{"formula": "polar o-Hf0.75Zr0.25O2 with 6.25% of the cations replaced by Ti", "case": "zero stress, single Hf23Zr7Ti2O64 SQS, single domain, axis 1 ∥ long axis, axis 3 ∥ P (fluorite reference)", "xc": "DFT-PBEsol", "remark": "not checked against measurements", "piezoelectric charge constant d33 [pm/V]": -2.2, "piezoelectric charge constant d31 [pm/V]": -4.5, "piezoelectric charge constant d32 [pm/V]": -2.3, "piezoelectric charge constant d15 [pm/V]": -4.7, "piezoelectric charge constant d24 [pm/V]": 8.4, "effective piezoelectric coefficient d33,f of a clamped film along c [pm/V]": -4.14}